Crystal & Symmetry & Functional & Result \\
\hline
Li₆LaCeBi₄ & No. 12 & MACE-MPA-0 (machine-learned potential) & Hill-averaged shear modulus G_H 27.45 GPa; E_VRH 66.74 GPa; highest Γ-point phonon frequency of the simulation cell 364.3 cm-1; formation energy referenced to the P3̄m1 phases of Li₃CeBi₂ and Li₃LaBi₂ 1.148 meV atom⁻¹; Voigt-Reuss-Hill Poisson ratio ν_VRH 0.216; aggregate compressional wave velocity V_P 3.383 km s⁻¹ \\
Si₆CSn₅ & No. 5 & SevenNet-0 (machine-learned potential) & Hill-averaged shear modulus G_H 21.98 GPa; E_VRH 59.05 GPa; highest Γ-point phonon frequency of the simulation cell 544.2 cm-1; Voigt-Reuss-Hill Poisson ratio ν_VRH 0.344; aggregate compressional wave velocity V_P 4.504 km s⁻¹; transverse wave speed c_T in a polycrystalline solid 2.199 km s⁻¹ \\